Calculated properties

PdPt5Ge3 [Amm2] (+5.4% shear strain between [100] and [001]) was studied in rVV10, where its DOS within ~0.2 eV of EF equals 0.217 states/eV per atom.
MgCdMnO3 [P3m1] was studied in PW91, where its DOS within ~0.4 eV of EF equals 0.087 states/eV per atom, its DOS spin polarization near EF equals 64.44 % and its maximum local spin moment equals 4.480 μ_B.
Within PBE, Pd₅IrGeSi₂ [Amm2] (biaxially strained by -1.5% in the (010) plane) is found to have a DOS within ~0.2 eV of EF of 0.367 states/eV per atom, a strain-induced change in total energy of 1.753 meV per atom and a direction-averaged in-plane stress σip (positive for tension) of -1.320 GPa.
Within PBEsol, cubic calcium zirconate [Pm3̄m] (at p = 4.5 GPa) is found to have a softest optical mode frequency at q = 0 (negative if unstable) of -185.7 cm⁻¹.